DFT results

crystal; space group; functional; result
In; R-3m; r2SCAN; "interband part of Im ε(ω) at a photon energy of 0.5 eV 145; interband part of Im ε(ω) at a photon energy of 0.75 eV 93; interband part of Im ε(ω) at a photon energy of 1 eV 59; interband part of Im ε(ω) at a photon energy of 1.25 eV 44; interband part of Im ε(ω) at a photon energy of 1.5 eV 27; interband part of Im ε(ω) at a photon energy of 2 eV 10"
LaIr4Ga6; P-6m2, No. 187; r2SCAN; "interband part of Im ε(ω) at a photon energy of 3 eV 12; interband part of Im ε(ω) at a photon energy of 5 eV 9.7"